DFT results

With ωB97X-D3(BJ), we obtain for gaseous GaCpCl2 (name: dichloro(cyclopentadienyl)gallium) a smallest gallium–carbon internuclear separation (central atom to ligand) of 2.102 angstrom, a largest Ga–C separation between centre and ligand of 3.077 angstrom, a smallest gallium–chlorine internuclear separation (central atom to ligand) of 2.123 angstrom, a largest Ga–Cl separation between centre and ligand of 2.142 angstrom, an angle subtended at Ga by two Cl atoms of 116 degrees and a Cl-Ga-Cp angle (min.) of 102 degrees.
Calculations on gaseous Ga(allyl)2⁺ (singlet, cation of: bis(allyl)gallium) with ωB97X-D3(BJ) yield a smallest gallium–carbon internuclear separation (central atom to ligand) of 1.919 angstrom, a largest Ga–C separation between centre and ligand of 2.743 angstrom and an allyl-Ga-allyl angle of 120 degrees.